{"formula": "Nb2CuC MAX phase", "case": "neutral carbon-site vacancy (VC), 32 atoms per supercell", "xc": "r²SCAN", "density of states N(E) averaged over approximately EF ± 0.4 eV [states/eV per atom]": 0.632}
{"formula": "monoclinic Ba2LaAg5S6", "sg": "C2/m", "case": "oxygen substituting for sulfur (OS) (next to 5 Ag), 1 of 12 replaced", "xc": "r²SCAN", "remark": "doubtful: the result may have an error that comes from the set-up or the analysis", "avg. dopant–NN distance (5 neighbors) [Å]": 2.499}
{"formula": "Hf2Ti4In3", "sg": "C2/m", "case": "(100) surface, 20.7 Å film", "xc": "r²SCAN", "computed electronic band gap [eV]": 0.00}
{"formula": "trigonal Zr3CuAl3Si2", "sg": "P31m", "case": "neutral antisite silicon on the aluminum sublattice (SiAl), 54 atoms per supercell, pure elements as reference", "xc": "GGA-PBEsol", "formation enthalpy [eV]": 0.35}
{"formula": "orthorhombic PdAu2Al6(001) surface", "sg": "Immm", "case": "thickness t = 6.3 Å", "xc": "optB86b-vdW", "work function Φ [eV]": 4.67}
{"formula": "hexagonal Sr2Mg6Sn3(10-10) surface", "sg": "P-62m", "case": "thickness t = 14.9 Å", "xc": "HSE06", "computed electronic band gap [eV]": 0.00}
{"formula": "Co2NiPtB4", "sg": "Cm", "xc": "HSEsol+SOC", "density of states N(E) averaged over approximately EF ± 0.4 eV [states/eV per atom]": 0.264}
{"formula": "tetragonal ScTiCo2(110) surface", "sg": "P4/mmm", "case": "thickness t = 6.3 Å", "xc": "r²SCAN", "remark": "doubtful", "specific surface energy [J/m²]": 2.12}
{"formula": "CaRuPd2Ga4", "sg": "R-3m", "case": "Hf substituting for Ca, 1 in 4", "xc": "r²SCAN+SOC", "remark": "doubtful: it includes the strain energy of another functional's geometry", "substitutional energy [eV]": 1.02}
{"formula": "cubic LaYAgCu(110) surface", "sg": "F-43m", "case": "thickness t = 5.1 Å", "xc": "r²SCAN+SOC", "density of states N(E) averaged over approximately EF ± 0.2 eV [states/eV per atom]": 1.196}
{"formula": "monoclinic WMo3Se5Te3", "sg": "Pm", "case": "neutral molybdenum-site vacancy (VMo) (site 2 of 3), 24 atoms per supercell", "xc": "vdW-DF3-opt1", "computed energy separation between the highest filled and lowest empty states [eV]": 0.000}
{"formula": "InRhO3 perovskite", "xc": "HSE06", "computed electronic band gap [eV]": 2.22}
{"formula": "SrCaMg2Co2Ga4", "sg": "P4/mmm", "xc": "GGA-PBEsol", "magnetization M [μ_B/atom]": 0.06}
{"formula": "Nb2O2F3", "sg": "C2/c", "case": "Cl substituting for O, 1 in 8", "xc": "r²SCAN", "substitutional energy [eV]": 3.74}
{"formula": "trigonal Hf2NbC3", "sg": "P-3m1", "case": "neutral antisite niobium on the hafnium sublattice (NbHf), 24 atoms per supercell", "xc": "HSE06", "density of states N(E) averaged over approximately EF ± 0.4 eV [states/eV per atom]": 0.201}
{"formula": "CaPd7", "sg": "Fm-3m", "case": "neutral Pd vacancy (next to 12 Pd), 32-atom cell", "xc": "GGA-PBEsol", "density of states N(E) averaged over approximately EF ± 0.4 eV [states/eV per atom]": 1.131}
{"formula": "Ti3Pt3GeSi2", "sg": "Imm2", "xc": "MGGAC", "computed largest Eg near the Fermi energy [eV]": 1.127, "computed energy separation between the highest filled and lowest empty states [eV]": 1.127}
{"formula": "monoclinic Hf3TaS2Se6", "sg": "P2/m", "case": "neutral selenium-site vacancy (VSe) (next to 1 Hf and 2 Ta), 36 atoms per supercell", "xc": "vdW-DF-C09", "density of states N(E) averaged over approximately EF ± 0.4 eV [states/eV per atom]": 0.258}
{"formula": "orthorhombic Ir2Ni(001) surface", "sg": "Pnma", "case": "thickness t = 7.9 Å", "xc": "LDA", "work function Φ [eV]": 5.11}
{"formula": "Ga4SnSb2Te", "sg": "Fmm2", "xc": "r²SCAN", "V/N [Å3/atom]": 29.4}
{"formula": "orthorhombic Mg5Pt6Ni", "sg": "Immm", "xc": "GGA-PBEsol", "density of states N(E) averaged over approximately EF ± 0.4 eV [states/eV per atom]": 0.498}
{"formula": "NpTe", "sg": "Pm-3m", "case": "(110) surface, 10.4 Å film", "xc": "PBEsol+SOC", "density of states N(E) averaged over approximately EF ± 0.2 eV [states/eV per atom]": 2.829, "largest local magnetic moment (spin contribution) [Bohr magnetons]": 4.033, "maximum on-site orbital magnetic moment (absolute value) [Bohr magnetons]": 3.539}
{"formula": "monoclinic LaCu3P2(100) surface", "sg": "C2/m", "case": "thickness t = 6.6 Å", "xc": "r²SCAN", "density of states N(E) averaged over approximately EF ± 0.2 eV [states/eV per atom]": 0.349}
{"formula": "FePt3Ga", "sg": "C2/c", "case": "(100) surface, 8.7 Å film", "xc": "r²SCAN+rVV10", "magnetization M [μ_B/atom]": 0.77}